Simulation summary

Compound; Space group; Functional; Stiffness matrix element C44 [GPa]; ν_VRH; Longitudinal sound speed in the polycrystalline material [km/s]; Transverse acoustic velocity v_T in polycrystalline form [km/s]; Debye temperature from elastic wave velocities [K]
BaMnO2S; P4/mmm; CHGNet 0.3.0 (machine-learned potential); 19.93; 0.311; 5.172; 2.708; 356.5